According to r2SCAN, a free-standing (0001) slab, 1.28 nm thick, of WC (tungsten monocarbide) (P-6m2) (9 atomic planes, W termination on each side, ordered O adsorption on the top surface at 6.8 atoms nm⁻², [11-20] transport at 300 K) (remark: not checked against measurements) has a ballistic-limit G/W of 5.96 G₀/nm, a specific ballistic conductance Gb/A of 0.361 ×10¹⁵ S/m², a ballistic G/A as a fraction of the bulk value of 1.37, a σ/σ_bulk (same constant τ) of 1.32 and a ballistic conductance relative to the clean film along the same crystal direction of 0.916.

At the ωB97X-D3(BJ) level, the reactant complex of the gas-phase protolysis WOCl4 + HN(CH3)2 → WO(N(CH3)2)Cl3 + HCl (singlet) shows an interatomic distance R(W-Cl) for the bond cleaved during the reaction of 2.32 Å, a MBO(W–Cl) for the bond broken during the reaction of 1.04, an interatomic distance R(H-N) for the bond cleaved during the reaction of 1.02 Å, a MBO(H–N) for the bond broken during the reaction of 0.94, a r(W–N) for the bond made in the reaction of 2.47 Å and a Mayer bond order (MBO) of the W–N bond created during the reaction of 0.30.

At the RPBE at r2SCAN's lattice level, a complex of fluorine incorporated on the nitrogen sublattice and beryllium incorporated on the gallium sublattice (F_N–Be_Ga) in GaN (gallium(III) nitride) (charge -1, C1 but nearly Cs symmetry, local vibrational mode: the 3rd highest of 4, in a phonon gap) (remark: its lab check passed, but had no case like this) shows a ν_harm of 456 cm⁻¹.

At the r2SCAN level, an O atom (bonded to 1 In and 3 Zn; 2.77 Å from the defect) at an O vacancy with one H 3.9 Å away (charge -1; as H on metal; the missing O was bonded to 1 In and 3 Zn; the metals nearest to the vacant site are Zn at 1.5 Å, Zn at 1.7 Å, Zn at 1.8 Å, Zn at 2.6 Å and Zn at 2.9 Å) in amorphous oxide of In and Zn in the atomic ratio 1:3 (remark: such values missed their lab check; a learned potential made the glass; metals trap two of the electrons, and in HSE06 such forms are almost never as stable as charge +1) shows a nuclear quadrupole coupling constant C_Q of ¹⁷O of 3.01 MHz and a ηQ of 0.20.

At the HSE06-D3(BJ)//r2SCAN+rVV10 level, the ligand transfer F* + TiCl4 → Cl* + TiFCl3, which hands Cl to a top Sn atom (originally bonded to 6 F; already with 2 Cl in place of as many F) on (001) SnF4 surface (periodic surface cell, 1.65 nm² in area) (remark: not checked against measurements) shows a ΔE_ads before reaction (negative if bound) of -0.44 eV, a ΔE_rxn (separated reactants → separated products) of 0.18 eV, an E(adsorbed products) − E(separated reactants) of 0.00 eV and a desorption energy of the product molecule of 0.18 eV.

According to rev-vdW-DF2, the band of the bend of NH bonded to two Si (the higher in wavenumber of 2 such; one mode per cell) at the reacting site after the step Ru(chd)(CO)3 → Ru(chd)(CO)2* + CO (chd = 1,3-cyclohexadiene) on β-Si3N4(0001) surface terminated with 6.0 NH2 and 6.0 NH per nm² (computational cell 1.5 nm² in area) (remark: such values missed their lab check in r2SCAN+rVV10; the product may have lower forms) has a ν̃_harm of 1164 cm⁻¹.

According to ωB97M-V//ωB97X-D3(BJ), the gas-phase dissociative ionization e⁻ + Cr(CO)5(SMe2) → Cr(CO)4(SMe2)⁺ + CO + 2 e⁻ (remark: not checked against measurements; far from the other functionals; the double hybrid and the other functionals disagree; a ground state's spin is unsure) has a thermodynamic threshold energy at 0 K of 8.09 eV.

According to r2SCAN on r2SCAN+rVV10 geometries, a Mo atom (in ClMoO2; bonded to 2 O and Cl, and to O of the surface) of reacted MoO2Cl2 (split into ClMoO2 (on O and Y) and Cl (on Y)) on fluorinated (111) surface of cubic bixbyite Y2O3 with 3.1 bridging F atoms per nm² (adsorbed at a surface density of 0.52 × 10¹⁴ per cm²) (remark: other products may be lower) has a ground-state QTAIM charge of Mo of 2.52 e.

At the r2SCAN+rVV10//rev-vdW-DF2 level, the reaction Rh(EtCp)(cod)* → Rh(cyclo[CH2CH2CHCHCH2CHCHCH])(EtCp)* + H* on Rh(111) precovered with 5.7 NH per nm² (1.57 nm² cell, cod: 1,5-cyclooctadiene) (remark: the same calculation in rev-vdW-DF2 missed its lab check on clean surfaces' barriers; any barrier to entering the layer is left out; the slab's lower magnetic state isn't used) shows an apparent activation energy relative to the gas-phase reactant of -0.31 eV.

According to DD-r2SCAN, Os on Ti's site in tetragonal SrTiO3 (I4/mcm) (net spin 2 μB at charge +2 and 3 μB at charge +1) (remark: depends on the cell's size; may include a distortion of the host itself; such values missed their lab check) has a luminescence band width at 0 K for capture of an electron by the defect with charge +2 of 0.56 eV.

According to r2SCAN with half a core hole, an O atom (neighbours Ga at 1.88 Å (which has 4 O), Ga at 1.92 Å (5 O), Ga at 1.92 Å (5 O)) in amorphous In-Ga oxide (In:Ga = 1:5) (defect-free, quenched sample 4, 1 eV broadening, energy scale calibrated to ZnO's measured peak) (remark: such values missed their lab check; a learned potential made the glass) has an onset energy of the oxygen K-edge NEXAFS spectrum at the 0.25 Mb level of 533.01 eV, a center of gravity of the O K-edge absorption from 528 to 548 eV of 539.48 eV, a photon energy of the 1st of 3 absorption maxima at the oxygen K edge of 534.9 eV, an O K-edge absorption peak energy (2nd of 3 peaks) of 538.1 eV and a photon energy at the 3rd of 3 O K-edge absorption maxima of 541.2 eV.

According to r2SCAN+rVV10, the reaction Si-N + HCl → Si-Cl + H-N of one molecule with one Si-N bond in Hf2Si2O5N2 in the amorphous state (one bond picked for low TS energy, r = 1.75 Å, attacked Si coordination: 2 O + 2 N, leaving N coordination: 3 Si (110°, 120° to the bond)) (remark: this method missed its lab check on reaction energies; a learned potential made the glass; other bonds change too; the search is unsure in glasses with a metal; the attacked bond doesn't fully break) has a ΔGr (T = 25 °C, pi = 1 bar for every gas) of 1.07 eV, a ΔGr (T = 400 °C, pi = 1 bar for every gas) of 1.68 eV and a ΔGr (T = 900 °C, pi = 1 bar for every gas) of 2.48 eV.

According to r2SCAN with HSE06 band edges, arsenic incorporated on the selenium sublattice (As_Se) in MgZn3Se4 (P-43m) (alloy with an ordered atomic arrangement) (remark: a charge may not be stable; the host's gap may be too narrow; this method missed its lab check) has a charge-state transition level (2+/+) referenced to the VBM of 0.08 eV, a charge-state transition level (2+/+) under the CBM of 2.56 eV, a charge-state transition level (+/0) referenced to the VBM of 0.23 eV and a donor ionization energy (+/0) of 2.41 eV.

At the rev-vdW-DF2 level, SiH on Ti5Si3(0001) with mixed Si/Ti termination (slab area 1.44 × 10⁻¹⁴ cm² per cell) shows a Φ(θ = 2.8 nm⁻²) of 4.64 eV, a Φ(θ = 6.9 nm⁻²) of 4.45 eV, a Φ(θ = 8.3 nm⁻²) of 4.48 eV, a layer-averaged Bader charge of the adsorbates at a surface density of 8.3 nm⁻² of -0.29 e, a Φ(θ = 11.1 nm⁻²) of 4.52 eV and a layer-averaged Bader charge of the adsorbates at a surface density of 11.1 nm⁻² of -0.23 e.

At the r2SCAN+rVV10//rev-vdW-DF2 level, the reaction Si2H6* → 2 SiH3* on Co/Si-terminated CoSi(100) precovered with 0.6 iPr-dad per nm² (1.56 nm² cell, iPr-dad: 1,4-diisopropyl-1,4-diazabutadiene) (remark: the same calculation in rev-vdW-DF2 missed its lab check on clean surfaces' barriers; the slab's lower magnetic state isn't used; the clean surface's value is doubtful; the clean surface's cell may differ in width) shows a transition-state destabilization relative to the clean surface, both energies referenced to the gas (positive = less stable) of 0.20 eV.

According to HISS, boron incorporated on the beryllium sublattice (B_Be) in wurtzite beryllia (total spin moment of 1 μB in the 0 charge state and 0 μB in the -1 charge state) (remark: one charge is never the lowest (negative U)) has a mass-weighted structural difference ΔQ = (Σ mi ΔR_i²)^½ between charge states 0 and -1 of 1.58 amu^½ Å and a maximum displacement of any atom between the q = 0 and q = -1 geometries of 0.27 Å.